| Compound | Space group | System | Functional | Remark | Result |
|---|---|---|---|---|---|
| WMoS2Te2 | Pm | +0.8% uniaxial strain along [010] | PBE+D3(BJ) | - | average DOS within approximately ±0.4 eV of the Fermi level 0.320 states/eV per atom; E_strained − E_unstrained 0.537 meV per atom; σ_uniaxial (tensile > 0) 0.979 GPa |
| Si5C7 | Amm2 | at 0.5 GPa | SCAN | - | average DOS within approximately ±0.4 eV of the Fermi level 0.226 states/eV per atom |
| Ta5W2C7 | R-3m | at 10 GPa | rev-vdW-DF2 | - | average DOS within approximately ±0.4 eV of the Fermi level 0.353 states/eV per atom |
| Pb3P2As4I4 | P3m1 | - | DFT-PBEsol | doubtful: the average over energy may be far from the value at the Fermi level itself, and can even change the other way | average DOS within approximately ±0.4 eV of the Fermi level 0.603 states/eV per atom |
| Zr3WGe3Si5 | P2 | sheared by +4.5% between the [010] and [100] axes | revTPSS | - | average DOS within approximately ±0.4 eV of the Fermi level 0.285 states/eV per atom |
| ScBa2Cu3O7 | Pmmm | - | LDA+U | doubtful | average DOS within approximately ±0.4 eV of the Fermi level 0.263 states/eV per atom |
| luberoite (Pt5Se4) | - | - | TPSS | - | average DOS within approximately ±0.4 eV of the Fermi level 0.327 states/eV per atom |
| WTiO4 | Pnc2 | - | DFT-PBEsol | - | average DOS within approximately ±0.4 eV of the Fermi level 0.639 states/eV per atom |
| Ni9Al3C | P4/mmm | +2.4% biaxial strain in the (001) plane | DFT-PBE | doubtful: the average over energy may be far from the value at the Fermi level itself, and can even change the other way | average DOS within approximately ±0.4 eV of the Fermi level 0.647 states/eV per atom |
| MgTi11Si8 | P4/m | (001) biaxial strain, ε = +0.8% | DFT-PBEsol | - | average DOS within approximately ±0.4 eV of the Fermi level 0.749 states/eV per atom |
| ZrGa12 | Fm-3m | - | AM05 | - | average DOS within approximately ±0.4 eV of the Fermi level 0.386 states/eV per atom |
| ordered W0.25Mo0.75Si2 | C2/m | (001) biaxial strain, ε = -0.8% | DFT-PBEsol | - | average DOS within approximately ±0.4 eV of the Fermi level 0.117 states/eV per atom; E_strained − E_unstrained 2.894 meV per atom; half-trace of the in-plane stress tensor (compression negative) -4.294 GPa |